Simulation summary

When the neutral point defect Nᵢ in Th₃Al₂ in P4/mbm, #127 (30-atom cell, Th-rich) is calculated with DFT-PBEsol, the formation energy is -2.4 eV. We ran DFT-PBE on the neutral point defect Va_Si (next to 4 Si) in CSi₃ in R3m, #160 (28-atom cell, Si-rich) (remark: doubtful: it includes the strain energy of another functional's geometry) and found that its formation energy is -2.0 eV. We ran PBE+D3(BJ) on the neutral point defect Va_Si in CSi₂O₆ in C2, #5 (36-atom cell, from the pure elements) (remark: doubtful: it includes the strain energy of another functional's geometry) and found that its formation energy is 13.7 eV. When the neutral point defect Va_Se in zinc blende CdSe in F4̄3m, #216 (32-atom cell, Se-rich) is calculated with DFT-PBE, the formation energy is 2.9 eV. We ran DFT-PBE on the neutral point defect Va_Au (site 1 of 2) in Au₃Ag₃Sn₂ in Amm2, #38 (32-atom cell, from the pure elements) (remark: doubtful) and found that its formation energy is 0.2 eV. We ran DFT-PBEsol on the neutral point defect Va_Si in LuScSi₂O₇ in C2, #5 (33-atom cell, from the pure elements) (remark: doubtful) and found that its formation energy is 15.8 eV. When the neutral point defect Va_F in CsKNiF₆ in F4̄3m, #216 (36-atom cell, from the pure elements) is calculated with DFT-PBEsol, the formation energy is 2.0 eV. When the neutral point defect Pᵢ in SnP₃ in R3̄m, #166 (32-atom cell, P-rich) is calculated with PET-MAD-S 1.6 (machine-learned potential), the formation energy is 2.3 eV. When the neutral point defect Va_N in Ti₂CN in P4/mmm, #123 (32-atom cell, from the pure elements) is calculated with PET-MAD-S 1.6 (machine-learned potential), the formation energy is 2.9 eV. When a neutral Si interstitial in PbGeSi14 in P-42m (32-atom cell, from the pure elements) is calculated with DFT-PBEsol, the formation energy is 2.3 eV. We ran DFT-PBE on a neutral O interstitial in MgFeO2 in R-3m (28-atom cell, from the pure elements) and found that its formation energy is 1.5 eV. When a neutral Sc vacancy in half-Heusler ScPdSb in F-43m (24-atom cell, from the pure elements) is calculated with LAK (remark: doubtful: it includes the strain energy of another functional's geometry), the formation energy is 3.1 eV.